First-principles data

compound & symmetry & case & method & remark & result \\
\hline
product complex for the gas-phase ligand-exchange reaction ZnCl2 + Al(CH3)3 → Zn(CH3)Cl + Al(CH3)2Cl & - & singlet & PW6B95-D3(BJ)//ωB97X-D3(BJ) & not checked against measurements & enthalpy at 298 K relative to the separated reactants -154.7 kJ/mol \\
reaction Al(CH3CH(CH2)CH3)3Cl* + TiCl3* → Al(CH3CH(CH2)CH3)2Cl* + Ti(CH3CH(CH2)CH3)Cl3* on Al-terminated γ-TiAl(110) & - & - & harmonic transition-state theory on optB88-vdW//rev-vdW-DF2 & the same calculation in rev-vdW-DF2 missed its lab check on barriers & log10 of the forward rate constant in s⁻¹ (200 °C, per site at unit coverages) 5.4; log10 of the forward rate constant in s⁻¹ (300 °C, per site at unit coverages) 6.6; log10 of the forward rate constant in s⁻¹ (400 °C, per site at unit coverages) 7.5; log10 of the backward rate constant in s⁻¹ (300 °C, per site at unit coverages) 3.6 \\
cubic BAs & F-43m & Al on B's site & DFT-r2SCAN & - & Bader charge of the Al atom (defect charge 0) 2.21 e \\
β-Si3N4(0001) with 6.0 NH2 and 6.0 NH per nm², then modified (NH2 replaced by Cl: 0.7 per nm²) & - & recoil ejection of Cl from the surface, kick along the outward normal to the Cl atom, which has 1 Cl-Si bond to the surface and lies 0.48 Å below the highest atom, 1.50 nm² cell at 0 K & HSE06 on r2SCAN geometries & not checked against measurements & frozen-atom removal energy (to take neutral Cl far away with every atom frozen) 4.89 eV \\